DFT results

OsNd₂NaO₆ [P2₁/c] | r2SCAN | nearest-neighbour Os–O distance: 1.96 Å | nearest-neighbour Na–O distance: 2.26 Å | nearest-neighbour Nd–O distance: 2.34 Å
CrRb₂F₆ [Fm3̄m] | r²SCAN+U (remark: without LO-TO splitting) | top zone-centre optical mode: 609 1/cm
LuHCl [R3̄m] | r²SCAN + spin-orbit coupling (remark: The undoped crystal's own electrons and holes change the coefficient by 10 μV/K or more up to 10²⁰ per cm³ at 300 K, up to 10²⁰ at 600 K and up to 10²⁰ at 900 K, and the second set's often at heavier doping and lower temperature too. Those values, of which some even have their sign reversed, hang on the overlap, and on giving electrons and holes the same relaxation time. r2SCAN can close a real gap. HSE06 gives these bands no gap) | a-axis electrical conductivity per relaxation time σ/τ of the undoped material at room temperature: 76 ×10¹⁸ per Ω m s | a-axis electrical conductivity per relaxation time σ/τ of the undoped material at 600 K: 78 ×10¹⁸ per Ω m s | a-axis electrical conductivity per relaxation time σ/τ of the undoped material at 900 K: 80 ×10¹⁸ per Ω m s | intrinsic σ/τ along c at room temperature: 2.9 ×10¹⁸ per Ω m s | intrinsic σ/τ along c at 600 K: 2.2 ×10¹⁸ per Ω m s | intrinsic σ/τ along c at 900 K: 1.8 ×10¹⁸ per Ω m s
Ga₄InAgTe₈ [C2] | HSE06 + spin-orbit coupling | ni(600 K): 1.1e+16 per cm³ | ni(900 K): 3.2e+17 per cm³
Ti₄O₅ [I4/m] | r²SCAN+U | thermal pressure slope ∂Pth/∂T along a at room temperature: 3.7 MPa/K | temperature derivative of thermal pressure in the b direction at room temperature: 3.7 MPa/K | ∂Pc/∂T at constant strain at room temperature: 3.4 MPa/K
Bi₂Sr₂Ba₂S [I4/mmm] | HSE06 | high-frequency dielectric constant: 8.75 | refr. index: 2.96 | birefringence: 0.152 | optical reflectivity at photon energies below Eg: 0.245 | electronic polarisability: 47.9 Å³ per formula unit
Ta₂CoO₆ [P4₂/mnm], evaluated at temperature T = 600 K | r²SCAN+U | cutoff frequency for 50% of the phonon heat transport: 73 1/cm | cutoff frequency for 90% of the phonon heat transport: 290 1/cm
CrInBaF₆ [P3m1] | r²SCAN+U | root mean square atomic displacement (Ba, ∥ c, 298 K): 0.108 Å | rms displacement of Ba perpendicular to c at 298 K: 0.118 Å | root mean square atomic displacement (In, ∥ c, 298 K): 0.162 Å | rms displacement of In perpendicular to c at 298 K: 0.137 Å | root mean square atomic displacement (Cr, ∥ c, 298 K): 0.108 Å | rms displacement of Cr perpendicular to c at 298 K: 0.087 Å
KSrBe₂B₂O₆F [P6₃/m] | r2SCAN | F_vib(50 K): 97 meV atom⁻¹ | F_vib(100 K): 96 meV atom⁻¹ | F_vib(200 K): 88 meV atom⁻¹ | F_vib(298 K): 74 meV atom⁻¹ | F_vib(600 K): 0.0 meV atom⁻¹ | F_vib(1000 K): -147 meV atom⁻¹
rock-salt TlCl [Fm-3m] | r²SCAN+rVV10 and r²SCAN | frequency ω of the strongest infrared-active mode: 85 1/cm | IR intensity of the most intense mode: 334 km/mol | total infrared intensity: 334 km/mol | highest polar longitudinal optical phonon frequency: 168 1/cm; vs observed: TlCl (Pm-3m): zone-centre LO phonon 158 cm⁻¹ (infrared reflectivity oscillator fit)
RuLiF₆ [R3̄] | r2SCAN (remark: without LO-TO splitting) | top zone-centre optical mode: 663 1/cm
PtCaO₃ [Pnma] | r2SCAN (remark: without LO-TO splitting) | top zone-centre optical mode: 643 1/cm
POF [P2₁] | r²SCAN and r²SCAN+rVV10 (remark: signs depend on the cell's orientation) | linear EO (Pockels) coefficient r32: -5.11 pm/V | linear EO (Pockels) coefficient r43: -3.80 pm/V | linear EO (Pockels) coefficient r22: -3.59 pm/V | linear EO (Pockels) coefficient r52: 2.18 pm/V | linear EO (Pockels) coefficient r63: 1.53 pm/V | linear EO (Pockels) coefficient r41: 1.23 pm/V
AuF₄ [Fdd2] | r²SCAN and HSE06 | frequency ω of the strongest infrared-active mode: 472 1/cm | IR intensity of the most intense mode: 179 km/mol | total infrared intensity: 881 km/mol | highest polar longitudinal optical phonon frequency: 657 1/cm
BiO₂ [C2/c], positive charge carriers (holes) | r²SCAN + spin-orbit coupling | thermoelectric power at 900 K and a carrier density of 1e+18 cm⁻³: 828 μV K⁻¹ | thermoelectric power at 900 K and a carrier density of 1e+19 cm⁻³: 635 μV K⁻¹ | thermoelectric power at 900 K and a carrier density of 1e+20 cm⁻³: 437 μV K⁻¹ | thermoelectric power at 900 K and a carrier density of 1e+21 cm⁻³: 238 μV K⁻¹
GeSb₄Te₄ [P3̄m1] | r²SCAN+rVV10 | calculated electronic band gap Eg with SOC included: 0.00 eV
In₂Ca₅P₆ [Pbam], evaluated at temperature T = 600 K | r2SCAN | frequency ω at which the normalized cumulative κL of 100 nm grains reaches 50%: 57 1/cm | frequency ω at which the normalized cumulative κL of 100 nm grains reaches 90%: 164 1/cm
Sr₂Zn₃P₂O₁₄Te₂ [P2₁/c] | r2SCAN (remark: has imaginary modes) | high-frequency dielectric constant: 3.33 | refr. index: 1.82 | birefringence: 0.114 | optical reflectivity at photon energies below Eg: 0.085 | electronic polarisability: 32.7 Å³ per formula unit | highest polar longitudinal optical phonon frequency: 1127 1/cm
BaTiTeO6 [P-31c] | r2SCAN | frequency ω of the strongest infrared-active mode: 423 1/cm | IR intensity of the most intense mode: 1952 km/mol | total infrared intensity: 7746 km/mol | highest polar longitudinal optical phonon frequency: 723 1/cm
Li8CeO6 [R-3] | r2SCAN | ΔHf: -2.31 eV atom⁻¹
RuNbP [Pnma] | HSE06 + spin-orbit coupling | S (undoped, 300 K): -4 μV K⁻¹ | S (undoped, 600 K): -6 μV K⁻¹ | S (undoped, 900 K): -4 μV K⁻¹
SnLa₃O₆ [Cmc2₁], positive charge carriers (holes) | r²SCAN + spin-orbit coupling (remark: The undoped crystal's own electrons and holes change the coefficient by 10 μV/K or more up to 10²⁰ per cm³ at 300 K, up to 10²⁰ at 600 K and up to 10²¹ at 900 K, and the second set's often at heavier doping and lower temperature too. Those values, of which some even have their sign reversed, hang on the gap, and on giving electrons and holes the same relaxation time. r2SCAN can close a real gap. HSE06 gives these bands no gap) | thermoelectric power at 900 K and a carrier density of 1e+18 cm⁻³: 1 μV K⁻¹ | thermoelectric power at 900 K and a carrier density of 1e+19 cm⁻³: 1 μV K⁻¹ | thermoelectric power at 900 K and a carrier density of 1e+20 cm⁻³: 2 μV K⁻¹ | thermoelectric power at 900 K and a carrier density of 1e+21 cm⁻³: -2 μV K⁻¹
NiNa₄TeO₆ [P1̄], evaluated at temperature T = 600 K | r²SCAN+U | grain-interior phonon thermal conductivity parallel to a at 100 nm grain size: 1.8 W/mK | κL ∥ b (within one 100 nm grain): 1.4 W/mK | intragranular κ_lat along the c axis (grain size 100 nm): 1.4 W/mK
Ba₂ZnScB₃O₉ [P1̄], n-type carriers | r²SCAN + spin-orbit coupling | thermoelectric power at 900 K and a carrier density of 1e+18 cm⁻³: -614 μV K⁻¹ | thermoelectric power at 900 K and a carrier density of 1e+19 cm⁻³: -417 μV K⁻¹ | thermoelectric power at 900 K and a carrier density of 1e+20 cm⁻³: -226 μV K⁻¹ | thermoelectric power at 900 K and a carrier density of 1e+21 cm⁻³: -72 μV K⁻¹
SnCuPr [P6₃/mmc], n-type carriers | r²SCAN + spin-orbit coupling (remark: The undoped crystal's own electrons and holes change the coefficient by 10 μV/K or more up to 10²¹ per cm³ at 300 K, up to 10²¹ at 600 K and up to 10²¹ at 900 K, and the second set's often at heavier doping and lower temperature too. Those values hang on the overlap, and on giving electrons and holes the same relaxation time. r2SCAN can close a real gap. In the DFT code and without spin-orbit coupling, HSE06 gives these bands no gap) | thermoelectric power at 900 K and a carrier density of 1e+18 cm⁻³: -21 μV K⁻¹ | thermoelectric power at 900 K and a carrier density of 1e+19 cm⁻³: -21 μV K⁻¹ | thermoelectric power at 900 K and a carrier density of 1e+20 cm⁻³: -22 μV K⁻¹ | thermoelectric power at 900 K and a carrier density of 1e+21 cm⁻³: -28 μV K⁻¹
FeInB₂O₆ [R3̄] | r²SCAN+U | Fe phonon band center: 249 1/cm | In phonon band center: 168 1/cm | B phonon band center: 895 1/cm | O phonon band center: 519 1/cm
BeZn₃Se₄ [P4̄3m] | r2SCAN | effective longitudinal optical phonon frequency: 35 meV
MgCaSrSbP [Cmc2₁], n-type carriers | HSE06 + spin-orbit coupling | max. power factor/τ (T = 300 K): 4.0 ×10¹⁰ W/(m K² s) | max. power factor/τ (T = 600 K): 12 ×10¹⁰ W/(m K² s) | max. power factor/τ (T = 900 K): 24 ×10¹⁰ W/(m K² s)
Cu₂GdO₄ [C2/c] | r2SCAN | mean CLTE (1000 K): 8.6 ppm/K | mean CLTE (1300 K): 8.7 ppm/K
PdNa₂H₂ [I4/mmm] | HSE06 + spin-orbit coupling | S (undoped, 300 K): -31 μV K⁻¹ | S (undoped, 600 K): -50 μV K⁻¹ | S (undoped, 900 K): -59 μV K⁻¹
TaRhO₄ [I4₁md], evaluated at temperature T = 300 K | r2SCAN | lattice thermal conductivity along the a axis: 15 W/mK | κph ∥ b: 15 W/mK | κL along c: 16 W/mK
La₂CF₂ [P3̄m1] | r2SCAN | dimensionless Fröhlich coupling strength for electrons: 1.95 | binding energy of the electron polaron: 108 meV | electron-polaron mass m_pol: 1.1 m₀ | Fröhlich coupling constant α for holes: 4.90 | polaron binding energy for holes: 284 meV | effective longitudinal optical phonon frequency: 54 meV